First-principles data

reaction Mo((CH3)3CN)2(N(CH3)2)2* → Mo((CH3)3CN)2(CH3NCH2)(N(CH3)2)* + H* on Mo/N-terminated β-Mo2N(001); rev-vdW-DF2 (remark: the program warned about an electronic state); C-H distance in the transition state (breaking bond) 1.64 Å; magnitude of the transition state's imaginary frequency (rigid slab) 982 cm-1; net Bader charge on the adsorbate in the transition state -1.67 e; zero-point correction to the forward barrier -0.17 eV
InGaZnO4 (indium gallium zinc oxide) (P2/m), O_i–Al_Ga pair, cations ordered, energetically most favourable configuration at each charge; r²SCAN (remark: the supercell may bias an open shell's anisotropy; not checked against measurements); slope of the formation energy with tensile biaxial strain in the (001) plane (charge +1, Fermi level at the valence band top) 84 meV/%; slope of the formation energy with tensile strain under uniaxial stress along [100] (charge +1, Fermi level at the valence band top) 3 meV/%
electron-impact fragmentation of SiClBrI gas into the cation SiBrI⁺ and the atomic anion Cl⁻; CCSD(T)//ωB97X-D3(BJ) (remark: not checked against measurements); thermochemical threshold energy at 0 K 8.27 eV
the gas-phase silylation AlCl3 + SiH4 → Al(SiH3)Cl2 + HCl; r2SCAN-D4//ωB97X-D3(BJ) (remark: not checked against measurements); reaction enthalpy at 298 K 141.7 kJ/mol
H_i defect in amorphous In-Ga oxide, cation ratio In:Ga = 1:2; HSE06 (relaxed in HSE06) (remark: a learned potential made the glass; probably too shallow; leaves out levels buried in the valence band); standard deviation over sites of the filled Kohn-Sham level of H (charge -1) 0.19 eV
dried a-SiO2 with strained, exposed Si sites and 1.4 free OH/nm², PH3 adsorbed, 1.45 nm² periodic slab, gas held at 10 Pa; transition-state theory on rev-vdW-DF2//r2SCAN+rVV10 (remark: not checked against measurements; one patch of a glass that a learned potential made; the slab has a lower form); log10 of the equilibrium fractional coverage by the intact molecule, ignoring reactions (250 °C) -6.4
diffusion of Ge along the Σ9 (221)[1-10] symmetric tilt grain boundary of fcc Au; RPBE (remark: the same calculation in r2SCAN missed its lab check; may depend on the cell's width); activation energy in the easiest direction minus the bulk's -0.06 eV; activation energy in the easiest direction minus the bulk's, plus the segregation energy -0.30 eV
Σ3 (55-1)/(117)[1-10] asymmetric tilt boundary in a diamond-cubic Ge bicrystal; HSE (remark: not checked against measurements; may depend on the cell's size); grain boundary energy 0.454 J/m²
conversion of adsorbed CH3C(CH2)(O)C(CH2)CH2 and adsorbed oxygen into adsorbed CH3C(CH2)(O)C(CH)CH2 and adsorbed OH on Ru(10-11); harmonic transition-state theory on RPBE//rev-vdW-DF2; log10 of the forward rate constant in s⁻¹ (200 °C, per site at unit coverages) -2.7; log10 of the forward rate constant in s⁻¹ (300 °C, per site at unit coverages) 0.0; log10 of the forward rate constant in s⁻¹ (400 °C, per site at unit coverages) 2.0; log10 of the backward rate constant in s⁻¹ (300 °C, per site at unit coverages) 2.7
atomic F adsorbed on bare amorphous HfO2, coverage 0.84 per nm²; r2SCAN+rVV10 (remark: one small patch, and a learned potential made the glass); deformation energy of the surface 2.22 eV; interaction energy of the deformed adsorbate and surface -5.63 eV; nonlocal dispersion term of the adsorption energy -0.08 eV; zero-point energy change on adsorption 0.06 eV; highest harmonic wavenumber of the adsorbate 587 cm-1
a-Ta2O5 (4.7 OH/nm²), inhibitor layer of acetic acid (bound by AcOH + OH* → C2H3O2* + H2O), cell footprint 1.27 nm²; ωB97M-V//r2SCAN+rVV10 (remark: r2SCAN+rVV10 missed its lab check on layers' densities and losses; one patch of a glass that a learned potential made; the slab has a lower form); reaction energy per added molecule (from 0 to 0.8 per nm²) -0.53 eV; reaction energy per added molecule (from 0.8 to 1.6 per nm²) -0.44 eV; reaction energy per added molecule (from 1.6 to 2.4 per nm²) -0.15 eV; reaction energy per added molecule (from 2.4 to 3.1 per nm²) -0.17 eV; reaction energy per added molecule (from 3.1 to 3.9 per nm²) -0.13 eV
a free-standing (100) film of 6 cation layers cut from α-PbO2-type (Pbcn) SnO2, indexed on a 4.7 × 5.7 × 5.2 Å cell, with 2 HF taken up on each face per 30 Å² cell; PBEsol on r2SCAN+rVV10 geometries (remark: not checked against measurements); surface energy (mean of both faces, relative to the crystal and free HF at 0 K) -0.60 J/m2; energy relative to the bulk rutile (P42/mnm) phase and free HF at 0 K -144.0 meV per cation; energy of the crystal that it was cut from relative to the bulk rutile (P42/mnm) phase 42.4 meV per cation; energy change from the bare film (per HF taken up, negative if favorable) -2.168 eV
(100) HfF4 surface, reaction Hf* + 4 F* + C2H6(g) → Hf vacancy + HfF3(C2H5)(g) + HF(g) at a top Hf atom (originally bonded to 6 F), simulation cell with a 1.52 nm² cross-section parallel to the surface; HSE06-D3(BJ)//r2SCAN+rVV10 (remark: r2SCAN+rVV10 missed its lab check on which materials etch); overall reaction energy per atom removed 5.46 eV
clean (0001) facet of Co, MoCl5 adsorbed on a full inhibitor layer of aniline (bound by aniline → C6H6N* + ½ H2; 2.0 per nm²), less one molecule per cell,, cell footprint 1.47 nm²; optB88-vdW//r2SCAN+rVV10 (remark: not checked against measurements; its electronic state is in doubt); molecular adsorption energy (negative if bound) -4.17 eV
an isolated pair of neutral Ta and Tl atoms, lowest electronic state found, head-on collision, by centre-of-mass energy; scalar-relativistic CCSD(T) (remark: not checked against measurements; lacks spin-orbit coupling, which matters here); distance of closest approach (at 1 eV) 2.206 Å; distance of closest approach (at 3 eV) 2.066 Å; distance of closest approach (at 10 eV) 1.837 Å; distance of closest approach (at 30 eV) 1.579 Å; distance of closest approach (at 100 eV) 1.278 Å
interstitial H in the subsurface of Si-terminated tetragonal WSi2(112), 1.2 H nm⁻², minimum-energy subsurface site no deeper than 2.15 Å; rev-vdW-DF2; height of H above the clean surface's top atoms -2.76 Å; distance from H to the nearest Si 1.76 Å; distance from H to the nearest W 1.79 Å; Bader charge of H -0.52 e
a-Si3N4 surface at coverages of 4.3 nm⁻² for NH2 and 4.3 nm⁻² for NH, etch step (*N)3Si(NH2) + H2O(g) → (*N)2Si(NH2)(OH) + *NH (H2O breaking the Si-N back bond), scission of the 1.79 Å bond at the Si with starting Si-N bonds of 1.73, 1.73, 1.79 and 1.79 Å, in-plane cell area 1.16 nm²; RPBE//r2SCAN+rVV10 (remark: not checked against measurements; one patch of a glass that a learned potential made; one site of one small amorphous model; the surface is metastable, as it has a lower form); adsorption energy before reaction (negative if bound) -0.23 eV; reaction energy (from the separated reactants to the product, at the best site found) -1.09 eV
N2O on an initially clean (010) face of NiSi, orthorhombic Pnma cell, shortest axis b, associative (non-dissociative) adsorption at 0.89 nm⁻²; r2SCAN+rVV10 (remark: the thin slab distorts; the surface is metastable, as it has a lower form; at best metastable, as a reacted form is lower in r2SCAN+rVV10; a bond of the surface opens); shortest bond from adsorbate N to surface Ni 1.93 Å; shortest bond from adsorbate N to surface Si 1.79 Å; shortest bond from adsorbate O to surface Si 1.73 Å; largest change in N-O bond length on adsorption 0.284 Å; largest change in N-N bond length on adsorption 0.182 Å
reaction Hf(HN(CH3)2)(N(CH3)2)N* → Hf(N(CH3)2)N* + HN(CH3)2* on Hf/N-terminated HfN(100); harmonic transition-state theory on RPBE//rev-vdW-DF2 (remark: the program warned about an electronic state); log10 of the forward rate constant in s⁻¹ (200 °C) 0.3; log10 of the forward rate constant in s⁻¹ (300 °C) 2.3; log10 of the forward rate constant in s⁻¹ (400 °C) 3.7; log10 of the backward rate constant in s⁻¹ (300 °C, per site at unit coverages) 7.8
freestanding (010)-oriented monoclinic Hf0.5Zr0.5O2 (P21/c) thin film with a thickness of 6 cation layers, hafnium and zirconium occupying alternate planes, 2 NH3 added to each face of the 27 Å² cell; HSE06 on r2SCAN+rVV10 geometries (remark: this method missed its lab check; sensitive to the arrangement of H; the k-mesh can miss a band edge); ionisation energy (from the bulk band edge, face with the higher vacuum level) 5.46 eV; ionisation energy (from the bulk band edge, face with the lower vacuum level) 5.38 eV
Σ43 (761)[-111] symmetric tilt grain boundary in diamond-cubic Si; r²SCAN (remark: may depend on the cell's size); radius of the largest interstitial hole, to the nearest nucleus 2.69 Å
SiHOCH3* → CH3O* + SiH* on Si-terminated TaSi2(10-12); rev-vdW-DF2; O-Si distance in the transition state (breaking bond) 2.23 Å; magnitude of the transition state's imaginary frequency (rigid slab) 97 cm-1; net Bader charge on the adsorbate in the transition state -0.79 e; zero-point correction to the forward barrier -0.02 eV
antipolar orthorhombic (Pbca) Hf0.5Zr0.5O2 with La on 6.25% of the cation sites and compensating vacancies on 1.56% of the O sites, clamped to the polar phase's (111) plane at -3% biaxial strain, in its own lowest orientation, one quasi-random Hf15Zr15La2O63 cell; GGA-PBEsol (remark: not checked against measurements); shortest edge of the pseudocubic cell 4.981 Å; middle edge of the pseudocubic cell 5.043 Å; longest edge of the pseudocubic cell 5.207 Å
Au monomer on Cu(100); transition-state theory on r2SCAN+rVV10 (remark: this method missed its lab check on barriers; the prefactor is assumed, and may be tenfold off); rate per path of exchange with a surface atom (25 °C) 0.00017 s⁻¹; rate per path of exchange with a surface atom (100 °C) 0.29 s⁻¹; rate per path of exchange with a surface atom (250 °C) 1400 s⁻¹; rate per path of exchange with a surface atom (400 °C) 150000 s⁻¹
an O vacancy near the interface of Al2O3 on GaN(0001), 1.1 Å into the amorphous Al2O3 from interface 2, the N face, (000-1), of GaN against Al2O3, total charge +1, reaction: H in the O vacancy → the vacancy + H on a nearby anion; HSE (remark: one path at one site in one model; not checked against measurements); forward barrier 2.16 eV; reverse barrier 0.85 eV; reaction energy (final less initial state) 1.31 eV
cleavage of hydrogen from surface-bound CH2OH, with HCHO and H both staying adsorbed, on Al3Ti(110) terminated by aluminum; harmonic transition-state theory on RPBE//rev-vdW-DF2; log10 of the forward rate constant in s⁻¹ (200 °C) 5.0; log10 of the forward rate constant in s⁻¹ (300 °C) 6.3; log10 of the forward rate constant in s⁻¹ (400 °C) 7.3; log10 of the backward rate constant in s⁻¹ (300 °C, per site at unit coverages) 5.9
4H-SiC (P63mc), interstitial H next to interstitial O, 4H polytype, charge 0, spin 1/2, about C1 symmetry, nucleus: C with 4 Si at 1.89 Å, 3.62 Å from the atom with the most spin; HSE (remark: this charge is never the stable one); principal ¹³C hyperfine value (smallest in size) 30.4 MHz; principal ¹³C hyperfine value (middle in size) 30.6 MHz; principal ¹³C hyperfine value (largest in size) 31.0 MHz; core-polarization part of the isotropic ¹³C hyperfine coupling 0.93 MHz
gaseous furan; B2GP-PLYP-D3(BJ)//ωB97X-D3(BJ); vertical ionization energy 8.98 eV; adiabatic ionization energy 8.74 eV
interstitial oxygen at the commensurate Ru(0001)/Al3Sc(111) interface, one solute atom per 0.87 nm², with Ru strained 2.7% and 2.7% to fit a 3:13 surface-cell match at 16.1° rotation; r²SCAN (remark: not checked against measurements; an idealized interface, with no sites tried inside the Ru; the conductor would break within itself first); free-surface segregation energy from an interstitial site in bulk Al3Sc (negative if bound) (solute on the Ru fracture surface) -0.16 eV
the reaction Ni(EtCp)2* → Ni(cyclo[C(CHCH3)CHCHCHCH])(EtCp)* + H* on Si-terminated NiSi2(111); RPBE//rev-vdW-DF2; activation barrier from the adsorbed reactant 0.62 eV; energy of the transition state relative to the gas-phase reactant 0.50 eV
gas-phase ion-pair formation e⁻ + Al(EtCp) → Al⁺ + EtCp⁻ + e⁻; r2SCAN-D4//ωB97X-D3(BJ) (remark: not checked against measurements); thermochemical threshold energy at 0 K 8.39 eV
the gas-phase dissociative ionization e⁻ + SiH2(NEt2) → SiH2 + NEt2⁺ (rearranged) + 2 e⁻; r2SCAN-D4//ωB97X-D3(BJ) (remark: not checked against measurements); thermochemical threshold energy at 0 K 8.30 eV